CrB-type MnB (1 0 0) surface, slab thickness = 7.3 Å by HSE06 -> DOS within ~0.2 eV of E_F 0.324 states/eV per atom, spin polarisation in the vicinity of the Fermi level 8.56 %, maximum spin magnetic moment on a single atom 3.794 μ_B
MoSi2-type AlAu2 by vdW-DF-cx -> DOS within ~0.2 eV of E_F 0.233 states/eV per atom, mean Fermi velocity ⟨v_F⟩ 11.87 10⁵ m/s
AlCl3, Zn dopant on an Al site (Zn_Al) in a sheet, site fraction 1/8 by HSE06 -> calculated width of the largest electronic gap close to E_F 6.308 eV, calculated highest occupied to lowest unoccupied eigenvalue gap 0.163 eV, total magnetic moment per cell 1 μ_B, maximum spin magnetic moment on a single atom 0.183 μ_B
ilmenite-type ZnGeO3, Nb dopant on a Ge site (Nb_Ge), site fraction 1/8 by rSCAN -> total magnetic moment per cell 0.926 μ_B, maximum spin magnetic moment on a single atom 0.740 μ_B